| crystal | case | method | remark | zinc-67 quadrupolar coupling C_Q [MHz] | EFG asymmetry parameter η |
|---|---|---|---|---|---|
| a-InGaZnO₄ obtained at a quenching rate of 3 K ps⁻¹ | Zn atom (bonded to 4 O; 3.24 Å from the defect) at interstitial H (charge +1; as a hydroxyl; nearest metals Ga at 2.3 Å, Ga at 2.7 Å, In at 2.8 Å, Zn at 2.9 Å and In at 3.0 Å) | DFT-r2SCAN | such values missed their lab check; a learned potential made the glass; includes a lasting rearrangement of the glass | 37.1 | 0.34 |